Simulation summary

We ran PBEsol on the band of the rock of CH3 bonded to Ga (the higher in wavenumber of 2 such; 2 modes per cell) at the reacting site before the step O-GaMe2* + H2O → O-GaMe(OH)* + CH4 (earlier: GaMe3 binds at O-H and loses Me as CH4) on amorphous InGaZnO$_4$ with 6.9 OH/nm² (A$_{cell}$ = 1.2 nm²) (remark: not checked against measurements; one small patch, and a learned potential made the glass; noisy force constants; rough, from few k-points) and found that its infrared band strength per cell, summed over the two in-plane axes is 48 km/mol.